Calculated properties

harmonic transition-state theory on r2SCAN+rVV10//rev-vdW-DF2 predicts that TaBr(ads) → Ta(ads) + Br(ads) on Al3Ta(110) (Al termination) with 17.9 Ta nm⁻² preadsorbed (1.4 nm² surface supercell) (remark: the same calculation in rev-vdW-DF2 missed its lab check on clean surfaces' barriers) has a log10 of the forward rate constant in s⁻¹ at 200 °C of 11.1, a log10 of the forward rate constant in s⁻¹ at 300 °C of 11.2, a log10 of the forward rate constant in s⁻¹ at 400 °C of 11.4 and a lg(k_rev/s⁻¹) at 300 °C, site-normalised, unit coverages of 9.4.